Calculated properties

When Ti-site Fe in tetragonal TiAl$_{3}$ (space group I4/mmm, No. 139) (chemical potentials bounded by the elemental phases or spontaneous vacancy formation, competing compounds not considered) is calculated with PBEsol on r2SCAN geometries (remark: not checked against measurements), the dissolution energy of Fe from bulk Fe (Ti-rich) is 1.27 eV and the dissolution energy of Fe from bulk Fe (Al-rich) is -0.35 eV.
When H bound to the Si vacancy in cubic Mo$_{3}$Si (space group Pm$\bar{3}$n, No. 223) (H coordinated by 3 Mo, vacancy formation energy included, H referenced to H$_{2}$ gas and removed Si to elemental Si) is calculated with r2SCAN+rVV10 on rescaled r2SCAN geometries (remark: not checked against measurements), the energy of solution ΔE$_{sol}$ (ZPE not included) is 3.48 eV and the solution energy E$_{sol}$ with r²SCAN ZPE is 3.51 eV.
We ran r2SCAN+rVV10 on one Ar atom in vitreous Si$_{3}$N$_{4}$ (most stable site in a single supercell, center 2.36 Å from the nearest unperturbed host atom, shortest guest–host distance d(Ar–N) = 2.57 Å) (remark: not checked against measurements; a learned potential made the glass) and found that its E(host + dissolved gas) − E(host) − E(free gas) is 1.42 eV and its zero-point energy (ZPE) contribution to the energy of solution is 0.04 eV.
When H bound to the Ti vacancy in hexagonal Ti$_{2}$AlN (space group P6$_{3}$/mmc, No. 194) (H with 1 Al and 2 Ti neighbors, including Ti vacancy formation, chemical potentials from gaseous H$_{2}$ for H and the pure element for Ti) is calculated with PBEsol on rescaled r2SCAN geometries (remark: not checked against measurements), the energy of solution ΔE$_{sol}$ (ZPE not included) is 3.37 eV and the solution energy E$_{sol}$ with r²SCAN ZPE is 3.47 eV.
When one N2 molecule in organosilicate glass (SiCOH) with two methyl groups to three Si (modelled as Si27C18O45H54) (at one cell's lowest site, centred 3.1 Å from the nearest atom of the undisturbed glass, closest contact N to H 2.91 Å) is calculated with PBE0-D3(BJ) on r2SCAN+rVV10 geometries (remark: not checked against measurements; the glass is a bond-switching model), the E(host + dissolved gas) − E(host) − E(free gas) is -0.22 eV.
When C-site Co in trigonal W$_{2}$C (space group P$\bar{3}$1m, No. 162) (lowest-energy inequivalent site) is calculated with r2SCAN meta-GGA (remark: not checked against measurements), the solution energy of Co relative to bulk Co and diamond is 3.52 eV.
We ran r2SCAN on r2SCAN+rVV10 geometries on one He atom in a-SiO$_{2}$ with a low mass density (most stable site in a single supercell, center 3.11 Å from the nearest unperturbed host atom, shortest guest–host distance d(He–O) = 3.12 Å) (remark: not checked against measurements; the glass is a bond-switching model) and found that its E(host + dissolved gas) − E(host) − E(free gas) is -0.01 eV.
When F bound to the Si vacancy in orthorhombic Ni$_{2}$Si (space group Pnma, No. 62) (F coordinated by 10 Ni, vacancy formation energy included, F from HF releasing H$_{2}$, removed Si referenced to elemental Si) is calculated with RPBE on rescaled r2SCAN geometries (remark: not checked against measurements), the energy of solution ΔE$_{sol}$ (ZPE not included) is 3.92 eV and the solution energy E$_{sol}$ with r²SCAN ZPE is 3.84 eV.
When one Ne atom in amorphous organosilica (SiCOH) with a quarter of its siloxane linkages replaced by Si-CH$_{2}$-Si (represented by Si$_{32}$C$_{16}$O$_{48}$H$_{32}$) (most stable site in a single supercell, center 2.75 Å from the nearest unperturbed host atom, shortest guest–host distance d(Ne–H) = 2.76 Å) is calculated with r2SCAN+rVV10 (remark: not checked against measurements; the glass is a bond-switching model), the E(host + dissolved gas) − E(host) − E(free gas) is -0.14 eV and the zero-point energy (ZPE) contribution to the energy of solution is 0.01 eV.
When Cu on Zr's site in ZrC (space group Fm-3m) is calculated with RPBE on r2SCAN geometries (remark: not checked against measurements), the Cu impurity formation energy, referenced to bulk Cu and bulk Zr is 6.78 eV.
We ran PBE0-D3(BJ) on r2SCAN+rVV10 geometries on one N2 molecule in amorphous Si$_{28}$B$_{6}$P$_{4}$O$_{75}$ (BPSG, 3 B : 2 P : 14 Si) (most stable site in a single supercell, center 2.88 Å from the nearest unperturbed host atom, shortest guest–host distance d(N–O) = 2.84 Å) (remark: not checked against measurements; the glass is a bond-switching model) and found that its E(host + dissolved gas) − E(host) − E(free gas) is -0.20 eV.
We ran RPBE on rescaled r2SCAN geometries on S bound to the Ti vacancy in tetragonal TiAl (space group P4/mmm, No. 123) (4 Ti and 8 Al around the S atom, energy to form the vacancy counted, S$_{2}$ gas as the S source, removed Ti placed in a pure Ti reservoir) (remark: not checked against measurements; run without spin, though r2SCAN would give the crystal moments) and found that its energy of solution ΔE$_{sol}$ (ZPE not included) is -0.16 eV and its solution energy E$_{sol}$ with r²SCAN ZPE is -0.14 eV.
We ran r2SCAN meta-GGA on an extra La atom in amorphous fluorosilicate glass (SiOF) with 7% F (charge state +2, E$_{F}$ at midgap, averaged over the lowest-energy site of each cell) (remark: not checked against measurements; the glass is a bond-switching model) and found that its solution energy with respect to elemental bulk La is -0.41 eV and its formation energy with μ_La set to the energy of an isolated La atom is -4.34 eV.
When an interstitial metal atom, Mg, in organosilicate low-k dielectric (SiCOH) with [CH3]/[Si] = 2/3 (defect charge 0, energetically preferred site of each cell, arithmetic mean over cells) is calculated with PBEsol on r2SCAN geometries (remark: not checked against measurements; the glass is a bond-switching model), the solution energy with respect to elemental bulk Mg is 1.06 eV and the formation energy with μ_Mg set to the energy of an isolated Mg atom is -0.65 eV.
When N trapped at a vacancy in Ru (space group P63/mmc) (N next to 3 Ru, including the vacancy's formation, N taken from N2 gas) is calculated with r2SCAN+rVV10 on rescaled r2SCAN geometries (remark: not checked against measurements), the energy of solution ΔE$_{sol}$ (ZPE not included) is 3.39 eV and the solution energy E$_{sol}$ with r²SCAN ZPE is 3.41 eV.
When a single Ca impurity atom in glassy SiOₓ with x = 1.5 (charge state +1, E$_{F}$ at midgap, averaged over the lowest-energy site of each cell) is calculated with r2SCAN+rVV10 on r2SCAN geometries (remark: not checked against measurements; the glass is a bond-switching model; charge or spin leaves the guest in some cells; the glass settled further in some cells), the solution energy with respect to elemental bulk Ca is -0.64 eV and the formation energy with μ_Ca set to the energy of an isolated Ca atom is -2.87 eV.
We ran PBEsol on r2SCAN geometries on Ni-site Li in orthorhombic NiSi (space group Pnma, No. 62) (chemical potentials bounded by the elemental phases or spontaneous vacancy formation, competing compounds not considered) (remark: not checked against measurements) and found that its dissolution energy of Li from bulk Li (Ni-rich) is 1.76 eV and its dissolution energy of Li from bulk Li (Si-rich) is 0.58 eV.
We ran PBEsol on rescaled r2SCAN geometries on the H–vacancy complex in cubic W (space group Im$\bar{3}$m, No. 229) (vacancy creation plus H insertion from a H$_{2}$ gas reservoir, H–W coordination number 5) (remark: not checked against measurements; it has a very soft mode at the vacancy, so its vibrations are rough) and found that its solution energy E$_{sol}$ with r²SCAN ZPE is 2.95 eV.
We ran r2SCAN on r2SCAN+rVV10 geometries on one HCl molecule in amorphous silicon oxycarbide with 9% C and no H (modelled as Si42C10O64) (at one cell's lowest site, centred 3.26 Å from the nearest atom of the undisturbed glass, closest contact H to O 2.03 Å) (remark: not checked against measurements; the glass is a bond-switching model; for the intact gas, which may also react with the glass) and found that its E(host + dissolved gas) − E(host) − E(free gas) is -0.23 eV.
When Ta-site Mn in hexagonal TaSi$_{2}$ (space group P6$_{2}$22, No. 180) (chemical potentials bounded by the elemental phases or spontaneous vacancy formation, competing compounds not considered) is calculated with optB86b-vdW on r2SCAN geometries (remark: not checked against measurements), the dissolution energy of Mn from bulk Mn (Ta-rich) is 1.29 eV and the dissolution energy of Mn from bulk Mn (Si-rich) is -0.07 eV.
When F trapped at a vacancy in Ag (space group Fm-3m) (F next to 12 Ag, including the vacancy's formation, F taken from HF with release of H2) is calculated with r2SCAN+rVV10 on rescaled r2SCAN geometries (remark: not checked against measurements; it has a very soft mode at the vacancy, so its vibrations are rough), the solution energy E$_{sol}$ with r²SCAN ZPE is 0.98 eV.
When a single Cu interstitial in amorphous SiO$_{2}$ containing one OH group for every six Si atoms (charge state -1, E$_{F}$ at midgap, averaged over the lowest-energy site of each cell) is calculated with PBEsol on r2SCAN geometries (remark: not checked against measurements; the glass is a bond-switching model), the solution energy with respect to elemental bulk Cu is 3.44 eV and the formation energy with μ_Cu set to the energy of an isolated Cu atom is -0.64 eV.
We ran r2SCAN+rVV10 on r2SCAN geometries on an extra Li atom in amorphous Si4O5N2 (charge 0, mean over cells' lowest sites) (remark: not checked against measurements; a learned potential made the glass; charge or spin leaves the guest in some cells) and found that its solution energy with respect to elemental bulk Li is -1.13 eV and its formation energy with μ_Li set to the energy of an isolated Li atom is -2.75 eV.
We ran r2SCAN on r2SCAN+rVV10 geometries on one HF molecule in fluorinated silicate glass (SiOF) containing 7 at.% F (Si$_{36}$F$_{8}$O$_{68}$ cell) (most stable site in a single supercell, center 2.65 Å from the nearest unperturbed host atom, shortest guest–host distance d(H–O) = 1.71 Å) (remark: not checked against measurements; the glass is a bond-switching model) and found that its E(host + dissolved gas) − E(host) − E(free gas) is -0.37 eV.
We ran r2SCAN meta-GGA on I bound to the Cu vacancy in tetragonal CuAl$_{2}$ (space group I4/mcm, No. 140) (3 Cu and 10 Al around I, one Al hop giving V_Al + Al_Cu, vacancy E$_{f}$ included, I uptake from HI with H$_{2}$ evolution, removed Cu relative to its elemental phase) (remark: not checked against measurements) and found that its energy of solution ΔE$_{sol}$ (ZPE not included) is 3.68 eV and its solution energy E$_{sol}$ including zero-point energy is 3.69 eV.
We ran RPBE on r2SCAN geometries on Ta-site Li in cubic TaC (space group Fm$\bar{3}$m, No. 225) (chemical potentials bounded by the elemental phases or spontaneous vacancy formation, competing compounds not considered) (remark: not checked against measurements; may not be converged with the cell's size) and found that its dissolution energy of Li from bulk Li (Ta-rich) is 0.48 eV and its dissolution energy of Li from bulk Li (C-rich) is 0.07 eV.
When ruthenium interstitial in amorphous Hf$_{2}$Si$_{2}$O$_{5}$N$_{2}$ (charge state -1, E$_{F}$ at midgap, averaged over the lowest-energy site of each cell) is calculated with r2SCAN+rVV10 on r2SCAN geometries (remark: not checked against measurements; a learned potential made the glass), the solution energy with respect to elemental bulk Ru is 3.28 eV and the formation energy with μ_Ru set to the energy of an isolated Ru atom is -3.39 eV.
We ran PBEsol on r2SCAN geometries on Ag at a substitutional site in cubic Ta (space group Im$\bar{3}$m, No. 229) (remark: not checked against measurements) and found that its Ag defect formation energy (reference: elemental bulk Ag) is 0.70 eV.
When Ni-site Li in cubic NiAl (space group Pm$\bar{3}$m, No. 221) is calculated with optB86b-vdW on r2SCAN geometries (remark: not checked against measurements), the Li impurity formation energy, referenced to bulk Li and bulk Ni is 0.93 eV.
When antimony interstitial in amorphous Si$_{3}$N$_{4}$ (defect charge 0, energetically preferred site of each cell, arithmetic mean over cells) is calculated with HSE06 on r2SCAN geometries (remark: not checked against measurements; a learned potential made the glass; the guest binds to a flaw of the glass in some cells), the formation energy with μ_Sb set to the energy of an isolated Sb atom is 0.98 eV.
When an interstitial Ga atom in phosphosilicate glass with P/Si ratio 1/8 (charge state +2, E$_{F}$ at midgap, averaged over the lowest-energy site of each cell) is calculated with r2SCAN+rVV10 on r2SCAN geometries (remark: not checked against measurements; the glass is a bond-switching model), the solution energy with respect to elemental bulk Ga is 2.93 eV and the formation energy with μ_Ga set to the energy of an isolated Ga atom is -0.10 eV.
When an interstitial metal atom, Sr, in organosilicate low-k dielectric (SiCOH) with [CH3]/[Si] = 2/3 (charge state +1, E$_{F}$ at midgap, averaged over the lowest-energy site of each cell) is calculated with r2SCAN meta-GGA (remark: not checked against measurements; the glass is a bond-switching model), the solution energy with respect to elemental bulk Sr is -0.37 eV and the formation energy with μ_Sr set to the energy of an isolated Sr atom is -2.20 eV.